DFT results

Formula & Space group & Case & Theory & Remark & Result \\
\hline
diamond cubic Si & Fd-3m, No. 227 & substitutional Al paired with substitutional S (AlSi–SSi), charge 0, spin 1/2, about Cs symmetry, nucleus: Si with 4 Si at 2.35 to 2.36 Å, 3.65 Å from the atom with the most spin, mean of 2 alike & PBEsol on HSE06 geometries & the isotropic part lacks core polarization & isotropic part of the ²⁹Si hyperfine tensor -24.7 MHz; anisotropic part b of the silicon-29 hyperfine interaction (where A∥ = a + 2b) -1.52 MHz \\
bare TiN (100) substrate & - & surface Ti atom (bonded to 5 N, and to C of the adsorbate; 0.1 Å below the adsorbate-free surface's top heavy atom) beside intact adsorbed AlEt3, adsorbed at an areal density of 0.86/nm² & RPBE ΔSCF on r2SCAN+rVV10 geometries & its lab check passed, but had no case like this; its calibration, in a metal, may not carry over & Ti 2p3/2 binding energy (referenced to the Fermi level, calibrated to one measured line) 454.78 eV \\
Hf0.5Zr0.5O2:B (Pca2₁, 6.25% cation-site substitution, 1.56% of O sites vacant for charge balance) & - & no applied stress, random alloy modelled by one Hf15Zr15B2O63 SQS, single-domain, axis convention: 1 the longest axis, 3 parallel to P on the fluorite-referenced branch & DFT-LDA & not checked against measurements & effective d33,f of a film clamped by its substrate, along c -3.43 pm/V \\
reaction MoCp(CO)2(NO)* → MoCp(CO)2* + NO* on Mo(111) & - & - & r2SCAN+rVV10//rev-vdW-DF2 & the same calculation in rev-vdW-DF2 missed its lab check; it probably has a faster way to split & barrier height from the adsorbed reactant to the transition state 0.16 eV; transition-state energy referenced to the vapour-phase reactant -6.07 eV \\
gas-phase ion-pair formation e⁻ + SnH2(py) → SnH2⁻ + pyridine⁺ + e⁻ & - & py: pyridine & ωB97M-V//ωB97X-D3(BJ) & not checked against measurements & thermodynamic threshold energy at 0 K 8.89 eV \\
the aqueous cleavage of the Si-N bond of Si(OSiH3)3-NHSiH3 (a cluster model of silicon oxynitride) by HF & - & 3 further explicit waters, etchant at 1 mol/L, associative path & LC-ωPBE-D3(BJ)/SMD//B3LYP-D4 & this method missed its lab check & G(reactant complex) − G(separated reactants) at 25 °C 29.4 kJ mol⁻¹; G_rel of the Si–F bond-forming, H-transfer transition state TS1 (25 °C, zero at separated reactants) 59.8 kJ mol⁻¹; free-energy difference at 25 °C (first intermediate, an adduct, minus separated reactants) 54.7 kJ mol⁻¹; Gibbs free energy of the second transition state (H transfer) relative to the separated reactants at 25 °C 51.2 kJ mol⁻¹; ΔG(separated reactants → adduct Int2) at 25 °C -0.1 kJ mol⁻¹; G_rel of the 3rd TS (Si-N bond-breaking step, T = 25 °C, zero at isolated reactants) 20.6 kJ mol⁻¹ \\
hydroxylated α-Al2O3(0001) slab carrying 15.3 bridging OH groups per square nanometer of surface & - & surface O atom (bonded to 4 Al; 2.2 Å below the surface's top heavy atom; one of 21 alike) & PBEsol ΔSCF on r2SCAN+rVV10 geometries & - & O 1s ionization potential (IP, relative to vacuum, aligned to one experimental line) 534.57 eV \\
the aqueous cleavage of the Si-O bond of Si(CH3)2(CH2OC(O)(C(CH3)(=CH2)))-OCH2CH3 by OH⁻ & - & 3 further explicit waters, etchant at 1 mol/L, associative path & r2SCAN-D4/SMD//B3LYP-D4 & this method missed its lab check & largest free energy barrier at 25 °C measured from the reactants or any preceding minimum 54.7 kJ mol⁻¹; lg(k/s⁻¹) per bond from Eyring theory at 25 °C and c(etchant) = 1 mol/L 3.2 \\